First-principles data

At the WC level, HfTiCN (space group Pm) (2 + 2 superlattice) shows a DOS near E_F (about ±0.4 eV) of 0.325 states/eV per atom.

At the PBEsol level, TiNbC (space group P3m1) shows a DOS near E_F (about ±0.4 eV) of 0.804 states/eV per atom.

At the MS2 level, Zr2Ta2Si3Ge (space group Pm) shows a DOS near E_F (about ±0.4 eV) of 0.470 states/eV per atom.

At the PBE level, Co2AgPd (space group P-6m2) (superlattice with 3/3 periodicity) shows a DOS near E_F (about ±0.4 eV) of 1.125 states/eV per atom, a spin polarization near E_F of -73.23 % and a maximum spin magnetic moment on a single atom of 1.935 μ_B.

At the SCAN level, Hf2Zr2CN3 (space group C2/m) (superlattice with 2/2 periodicity) shows a DOS near E_F (about ±0.4 eV) of 0.268 states/eV per atom.

At the PBEsol level, Pd2GeSi (space group Pmn2_1) shows a DOS near E_F (about ±0.4 eV) of 0.294 states/eV per atom.

At the PBEsol level, HfNbVTiSi8 (space group Cm) (1 + 1 superlattice) shows a DOS near E_F (about ±0.4 eV) of 0.455 states/eV per atom.

At the GFN1-xTB (tight binding) level, NbMoSe4 (space group Cm) shows a DOS near E_F (about ±0.4 eV) of 0.569 states/eV per atom, a Hill shear modulus of 26.69 GPa, a Hill-averaged Young's modulus of 69.72 GPa, a maximum zone-centre vibrational frequency of the computational cell of 281.7 cm-1 and a Poisson's ratio (Hill) of 0.306.

According to rev-vdW-DF2, ThSiTe (space group I4/mmm) has a DOS near E_F (about ±0.4 eV) of 0.284 states/eV per atom.

According to PW91, NbWS4 (space group P-6m2) (remark: doubtful) has a DOS near E_F (about ±0.4 eV) of 0.357 states/eV per atom.

At the PBE level, PdNiSiGe (space group Pm) (superlattice with 1/1 periodicity) shows a DOS near E_F (about ±0.4 eV) of 0.309 states/eV per atom.

According to PBE, Cu3Te2 (space group P4mm) has a DOS near E_F (about ±0.4 eV) of 0.428 states/eV per atom.

According to PBEsol, Li2Al3Ag3 (space group Pmmm) (superlattice with 1/1 periodicity) has a DOS near E_F (about ±0.4 eV) of 0.234 states/eV per atom.

According to r2SCAN+rVV10, HfTiB2 (space group Pmc2_1) has a DOS near E_F (about ±0.4 eV) of 0.465 states/eV per atom.

According to LDA, MnNiSi (space group P6_3/mmc) has a DOS near E_F (about ±0.4 eV) of 0.809 states/eV per atom, a spin polarization near E_F of -24.40 % and a maximum spin magnetic moment on a single atom of 1.899 μ_B.

At the r²SCAN level, LaNi2Ge2 (space group I4/mmm) shows a DOS near E_F (about ±0.4 eV) of 0.728 states/eV per atom.

According to PBE, Zr2TaTiSi4 (space group Pm) (superlattice with 1/1 periodicity) has a DOS near E_F (about ±0.4 eV) of 0.402 states/eV per atom.

At the PBEsol level, Fe4NiPtB6 (space group Amm2) (superlattice with 1/1 periodicity) (remark: doubtful: the average over energy may be far from the value at the Fermi level itself, and can even change the other way) shows a DOS near E_F (about ±0.4 eV) of 0.577 states/eV per atom and a spin polarization near E_F of -27.75 %.

At the r²SCAN level, Cs2WBr6 (space group Fm-3m) (remark: doubtful) shows a DOS near E_F (about ±0.4 eV) of 0.796 states/eV per atom.

According to AM05, AgAuYTlO4 (space group P-6m2) (superlattice with 2/2 periodicity) (remark: doubtful) has a DOS near E_F (about ±0.4 eV) of 0.104 states/eV per atom.

At the WC level, HfMoN2 (space group P-6m2) shows a DOS near E_F (about ±0.4 eV) of 0.291 states/eV per atom.

At the LDA level, FeCoPdPtB4 (space group Pm) (superlattice with 1/1 periodicity) shows a DOS near E_F (about ±0.4 eV) of 0.313 states/eV per atom.

According to LDA, Hf4CN3 (space group C2/m) has a DOS near E_F (about ±0.4 eV) of 0.264 states/eV per atom.

At the WC level, Ni2Pd2SiGe3 (space group Pm) (1 + 1 superlattice) shows a DOS near E_F (about ±0.4 eV) of 0.323 states/eV per atom.